Computed values

compound & space group & system & functional & remark & N(E) within ~0.2 eV of EF [states/eV per atom] \\
\hline
VHf₂ScC₄ & P2/m, No. 10 & - & BEEF-vdW & - & 0.200 \\
Gd2Pd6In & P-3m1 & +1.5% uniaxial strain along [0001], other dimensions held & DFT-r2SCAN & doubtful & 0.351 \\